PBEsol run on L21 AlPd2Hf finished: calculated band gap = 0.00 eV; vs measured: band gap 0 eV (L2_1, a metal, no gap)
HSE06 run on RbCs3As4H4 (space group P1), 3 GPa finished: calculated band gap = 1.13 eV
HSE06 run on SnRh3 (space group Pm-3m), fixed Ni3Sn cell finished: calculated band gap = 0.00 eV
PBEsol run on NiMnP4 (space group P2/m) finished: calculated band gap = 0.00 eV
HSE12 run on Mg2Si (space group Fm-3m), +4.5% shear strain between [001] and [110] finished: calculated band gap = 0.49 eV; vs measured: unstrained Mg2Si (antifluorite, Fm-3m): band gap 0.77 eV (0 K)
r²SCAN run on GaInTe (space group P3m1), [0001] axis strained uniaxially by -1% finished: calculated band gap = 0.00 eV
r2SCAN+SOC run on HfY2N3 (space group P-3m1) finished: calculated band gap = 0.00 eV
PBEsol run on Rh2BaO6 (space group P-31m), fixed CaRh2O6 cell finished: calculated band gap = 0.00 eV
r²SCAN run on cubic Laves phase Rh2La finished: calculated band gap = 0.00 eV; vs measured: band gap 0 eV (a metal, no gap)
HSE06 run on Pt4Mn (space group I4/m) (remark: not the ground state) finished: calculated band gap = 0.00 eV
evGW0@r2SCAN run on Ba3Sr3SSe3Te2 (space group Cm) finished: calculated band gap = 3.10 eV
PBEsol+D3(BJ) run on In2SbP (space group P-4m2) finished: calculated band gap = 0.00 eV